Calculated properties

- rhombohedral perovskite LAO, N_O-Sr_La complex: r2SCAN meta-GGA metastable charge-state transition level (-1/0) referenced to the VBM 0.83 eV
- θ-aluminum oxide, V_O-V_O complex: HSE06 hybrid DFT (remark: v_O–v_O(+3) is lower with its parts further apart) metastable charge-state transition level (+2/+3) referenced to the VBM 2.02 eV, metastable charge-state transition level (+2/+3) under the CBM 4.55 eV